crystal; symmetry; system; method; remark; result
LaCrCl2F4; I4/mmm; -; r²SCAN+rVV10; doubtful; electron effective mass m* 0.97 m₀
ordered Hf0.5Zr0.5Ge; R-3m; -; rev-vdW-DF2; -; electronic DOS in a window of about ±0.4 eV centered on the Fermi energy 0.268 states/eV per atom
tantalum(IV) carbide; P63/mmc; C_i×, in the tantalum-rich limit, using a cell of 36 atoms; SevenNet-l3i5 (machine-learned potential); -; formation enthalpy 4.30 eV
TiCo3; P63/mmc; -; r²SCAN+rVV10; doubtful; magnetic moment per atom 0.73 μ_B/atom
Mo4Pd7Pt; C2; -; r2SCAN; -; cell volume per atom 14.9 Å³/atom
Zr5Ga2C3; C2/m; -; LDA; -; electronic DOS in a window of about ±0.4 eV centered on the Fermi energy 0.347 states/eV per atom
PdAu2Sn6; -; (100)-cut slab, approximately 10 Å thick, indexed in the ordered unit cell, with Pb on the outermost Sn sites; r2SCAN; doubtful; electronic DOS in a window of about ±0.2 eV centered on the Fermi energy 0.461 states/eV per atom
SrAl4O7; C2/c; Hf substituting for Sr, 1 in 4; MACE-MPA-0 (machine-learned potential); -; substitutional energy 2.67 eV